First-principles data

LAK with a full core hole on r2SCAN geometries run on amorphous In-Ga oxide (In:Ga = 1:5), O atom (neighbours Ga at 1.80 Å (which has 6 O), Ga at 1.82 Å (4 O)), defect-free, quenched sample 5, 1 eV broadening, energy scale calibrated to ZnO's measured peak (remark: such values missed their lab check; a learned potential made the glass) finished: O K-edge absorption threshold (taken at a cross-section of 0.25 Mb) = 531.90 eV, spectral centroid Ec of the oxygen K-edge absorption in the range 528 to 548 eV = 538.59 eV, E_peak (O K-edge XAS, peak 1 of 2) = 534.0 eV, position of the 2nd of 2 oxygen K-edge absorption peaks = 537.8 eV
r2SCAN with half a core hole run on amorphous Ga-Zn-O with Ga:Zn = 1:5, O atom (of a hydroxyl; neighbours Ga at 1.90 Å (which has 4 O), Zn at 2.08 Å (4 O), Zn at 2.26 Å (5 O); H at 1.012 Å; 1.01 Å from the defect) at interstitial H (charge +1; as a hydroxyl; nearest metals Ga at 2.4 Å, Zn at 2.4 Å, Zn at 2.5 Å, Ga at 2.6 Å and Zn at 2.7 Å), 1 eV broadening, energy scale calibrated to ZnO's measured peak (remark: such values missed their lab check; a learned potential made the glass) finished: O K-edge absorption threshold (taken at a cross-section of 0.25 Mb) = 534.10 eV, spectral centroid Ec of the oxygen K-edge absorption in the range 528 to 548 eV = 540.29 eV, E_peak (O K-edge XAS, peak 1 of 3) = 538.2 eV, position of the 2nd of 3 oxygen K-edge absorption peaks = 541.3 eV, O K-edge absorption peak energy (3rd of 3 peaks) = 545.7 eV
r2SCAN with a full core hole run on a-InGaZnO₄ cooled at a rate of 3 × 10¹² K/s, O atom (neighbours Ga at 1.81 Å (which has 4 O), In at 2.15 Å (5 O), In at 2.17 Å (7 O)), defect-free, quenched sample 6, 1 eV broadening, energy scale calibrated to ZnO's measured peak (remark: such values missed their lab check; a learned potential made the glass) finished: O K-edge absorption threshold (taken at a cross-section of 0.25 Mb) = 531.58 eV, spectral centroid Ec of the oxygen K-edge absorption in the range 528 to 548 eV = 538.49 eV, E_peak (O K-edge XAS, peak 1 of 3) = 534.3 eV, position of the 2nd of 3 oxygen K-edge absorption peaks = 538.8 eV, O K-edge absorption peak energy (3rd of 3 peaks) = 545.5 eV
r2SCAN with half a core hole run on amorphous In-Ga oxide (In:Ga = 1:2), O atom (neighbours Ga at 1.80 Å (which has 5 O), Ga at 1.89 Å (6 O), In at 2.14 Å (6 O)), defect-free, quenched sample 2, 1 eV broadening, energy scale calibrated to ZnO's measured peak (remark: such values missed their lab check; a learned potential made the glass) finished: O K-edge absorption threshold (taken at a cross-section of 0.25 Mb) = 532.50 eV, spectral centroid Ec of the oxygen K-edge absorption in the range 528 to 548 eV = 539.55 eV, E_peak (O K-edge XAS, peak 1 of 2) = 535.0 eV, position of the 2nd of 2 oxygen K-edge absorption peaks = 539.4 eV
r2SCAN with a full core hole run on amorphous In-Ga-Zn-O (In:Ga:Zn = 2:3:1), O atom (neighbours Ga at 2.02 Å (which has 5 O), In at 2.11 Å (4 O), In at 2.14 Å (5 O); 2.54 Å from the defect) at an O vacancy (charge 0; the missing O was bonded to 2 In and 2 Ga; nearest metals Ga at 1.6 Å, In at 2.0 Å, In at 2.2 Å, Ga at 2.2 Å and Zn at 3.5 Å), 1 eV broadening, energy scale calibrated to ZnO's measured peak (remark: such values missed their lab check; a learned potential made the glass) finished: O K-edge absorption threshold (taken at a cross-section of 0.25 Mb) = 530.93 eV, spectral centroid Ec of the oxygen K-edge absorption in the range 528 to 548 eV = 538.27 eV, E_peak (O K-edge XAS, peak 1 of 3) = 533.6 eV, position of the 2nd of 3 oxygen K-edge absorption peaks = 539.7 eV, O K-edge absorption peak energy (3rd of 3 peaks) = 545.7 eV
r2SCAN with a full core hole run on amorphous In-Zn oxide (In:Zn = 1:5), O atom (neighbours Zn at 1.94 Å (which has 4 O), Zn at 2.04 Å (4 O), Zn at 2.05 Å (5 O), In at 2.06 Å (5 O)), defect-free, quenched sample 4, 1 eV broadening, energy scale calibrated to ZnO's measured peak (remark: such values missed their lab check; a learned potential made the glass) finished: O K-edge absorption threshold (taken at a cross-section of 0.25 Mb) = 531.59 eV, spectral centroid Ec of the oxygen K-edge absorption in the range 528 to 548 eV = 538.60 eV, E_peak (O K-edge XAS, peak 1 of 2) = 535.2 eV, position of the 2nd of 2 oxygen K-edge absorption peaks = 540.8 eV
r2SCAN with half a core hole run on amorphous In-Zn oxide (In:Zn = 5:1), O atom (neighbours Zn at 1.98 Å (which has 4 O), In at 2.13 Å (4 O), In at 2.14 Å (6 O), In at 2.23 Å (6 O)), defect-free, quenched sample 4, 1 eV broadening, energy scale calibrated to ZnO's measured peak (remark: such values missed their lab check; a learned potential made the glass) finished: O K-edge absorption threshold (taken at a cross-section of 0.25 Mb) = 531.97 eV, spectral centroid Ec of the oxygen K-edge absorption in the range 528 to 548 eV = 538.20 eV, X-ray energy at which the O K-edge absorption has its only peak = 536.0 eV
r2SCAN with a full core hole run on amorphous In-Ga-Zn-O (In:Ga:Zn = 1:4:1), O atom (neighbours Ga at 1.86 Å (which has 4 O), Ga at 1.96 Å (3 O), In at 2.14 Å (6 O); 2.28 Å from the defect) at an O vacancy (charge 0; the missing O was bonded to 3 Ga; nearest metals Ga at 1.2 Å, Ga at 1.7 Å, Ga at 3.0 Å, Zn at 3.1 Å and Ga at 3.5 Å), 1 eV broadening, energy scale calibrated to ZnO's measured peak (remark: such values missed their lab check; a learned potential made the glass) finished: O K-edge absorption threshold (taken at a cross-section of 0.25 Mb) = 532.39 eV, spectral centroid Ec of the oxygen K-edge absorption in the range 528 to 548 eV = 538.53 eV, E_peak (O K-edge XAS, peak 1 of 3) = 534.0 eV, position of the 2nd of 3 oxygen K-edge absorption peaks = 538.5 eV, O K-edge absorption peak energy (3rd of 3 peaks) = 545.8 eV
r2SCAN with half a core hole run on amorphous Ga-Zn-O with Ga:Zn = 2:1, O atom (neighbours Ga at 1.83 Å (which has 4 O), Ga at 1.89 Å (5 O), Zn at 1.94 Å (4 O)), defect-free, quenched sample 6, 1 eV broadening, energy scale calibrated to ZnO's measured peak (remark: such values missed their lab check; a learned potential made the glass) finished: O K-edge absorption threshold (taken at a cross-section of 0.25 Mb) = 532.89 eV, spectral centroid Ec of the oxygen K-edge absorption in the range 528 to 548 eV = 539.21 eV, E_peak (O K-edge XAS, peak 1 of 4) = 534.9 eV, position of the 2nd of 4 oxygen K-edge absorption peaks = 536.4 eV, O K-edge absorption peak energy (3rd of 4 peaks) = 538.4 eV, energy of the 4th of 4 peaks in the oxygen K-edge X-ray absorption spectrum = 544.4 eV
r2SCAN with a full core hole run on amorphous In-Ga-Zn-O (In:Ga:Zn = 3:1:1), O atom (neighbours Ga at 1.81 Å (which has 4 O), Zn at 1.99 Å (4 O), In at 2.17 Å (5 O); 2.47 Å from the defect) at an O vacancy (charge +2; the missing O was bonded to 2 In, 1 Ga and 1 Zn; nearest metals Zn at 2.3 Å, In at 2.5 Å, In at 2.7 Å, Ga at 2.9 Å and In at 3.1 Å), 1 eV broadening, energy scale calibrated to ZnO's measured peak (remark: such values missed their lab check; a learned potential made the glass) finished: O K-edge absorption threshold (taken at a cross-section of 0.25 Mb) = 531.73 eV, spectral centroid Ec of the oxygen K-edge absorption in the range 528 to 548 eV = 538.62 eV, E_peak (O K-edge XAS, peak 1 of 4) = 533.2 eV, position of the 2nd of 4 oxygen K-edge absorption peaks = 537.0 eV, O K-edge absorption peak energy (3rd of 4 peaks) = 538.8 eV, energy of the 4th of 4 peaks in the oxygen K-edge X-ray absorption spectrum = 546.4 eV
r2SCAN with half a core hole run on amorphous Ga-Zn-O with Ga:Zn = 5:1, O atom (neighbours Ga at 1.75 Å (which has 4 O), Ga at 1.79 Å (5 O)), defect-free, quenched sample 4, 1 eV broadening, energy scale calibrated to ZnO's measured peak (remark: such values missed their lab check; a learned potential made the glass) finished: O K-edge absorption threshold (taken at a cross-section of 0.25 Mb) = 531.83 eV, spectral centroid Ec of the oxygen K-edge absorption in the range 528 to 548 eV = 539.25 eV, E_peak (O K-edge XAS, peak 1 of 3) = 535.3 eV, position of the 2nd of 3 oxygen K-edge absorption peaks = 539.0 eV, O K-edge absorption peak energy (3rd of 3 peaks) = 544.7 eV
r2SCAN with a full core hole run on amorphous In-Ga-Zn-O (In:Ga:Zn = 1:2:1), O atom (neighbours Ga at 1.83 Å (which has 4 O), Zn at 1.89 Å (4 O), In at 2.08 Å (5 O)), defect-free, quenched sample 6, 1 eV broadening, energy scale calibrated to ZnO's measured peak (remark: such values missed their lab check; a learned potential made the glass) finished: O K-edge absorption threshold (taken at a cross-section of 0.25 Mb) = 532.03 eV, spectral centroid Ec of the oxygen K-edge absorption in the range 528 to 548 eV = 538.52 eV, E_peak (O K-edge XAS, peak 1 of 2) = 533.6 eV, position of the 2nd of 2 oxygen K-edge absorption peaks = 536.6 eV